Task: estimate the PBEsol result for randomly placed S atoms on Al sites in aluminum (space group Fm-3m, No. 225) (12.0 per 100 lattice sites) (remark: the lattice partly rebuilt itself on relaxing; a cell changed shape, which a film might not allow).
Answer: typical distance from S to the nearest S 3.27 Å, typical distance from S to the nearest Al 2.35 Å and typical distance from Al to the nearest Al 2.73 Å